Simulation summary

At the HSE06 hybrid DFT level, a neutral Si vacancy (site 2 of 3) in Sr2Pt3AuSi4 (P-4m2) (40-atom cell, from the pure elements) (remark: doubtful: it includes the strain energy of another functional's geometry) shows a formation energy of 1.48 eV. According to DFT-LDA, the neutral Mn vacancy in CsCl-type MnRh (32-atom simulation cell, Mn-rich chemical potentials) (remark: doubtful: it includes the strain energy of another functional's geometry) has a formation energy of 1.59 eV. According to LMBJ, Cd2Hg3ZnS6 (P3m1) has a theoretical widest gap near the Fermi level of 1.432 eV and a theoretical gap between filled and empty levels of 1.432 eV. At the vdW-DF-C09 level, As9Se2S4 (P-1) (remark: doubtful: it includes the strain energy of another functional's geometry) shows a formation energy of -0.15 eV/atom.